Simulation summary

Formula & System & Method & Remark & Result \\
\hline
interstitial Si near the interface of HfO2/SiO2 on Si(001) & 0.4 Å into the amorphous SiO2 from interface 2, the first interface of SiO2 with HfO2, bonded to 3 O + 1 Si at charge +2, bonded to 3 O + 1 Si at charge 0, Fermi level at the VBM of Si, against Si & HISS & one site in one model; not converged with the cell's size; not checked against measurements & defect formation energy in charge state 0 2.79 eV \\
H:Si$_{0.5}$Ge$_{0.5}$(100)-2×1 with both atoms of every dimer singly H-terminated & band of the antisymmetric C-H stretch of CH3 bonded to N (mixed with the antisymmetric C-H stretch of CH3 bonded to C; the higher in wavenumber of 2 such; one mode per cell) at the reacting site after the step Si-H* + Hf(NEtMe)4 → Si-Hf(NEtMe)3* + HNEtMe, cell area 1.2 nm² & GGA-PBEsol & not checked against measurements; one random arrangement of the alloy; the product may have lower forms; rough, from few k-points & infrared intensity per cell, sum of the two in-plane polarizations 21 km/mol \\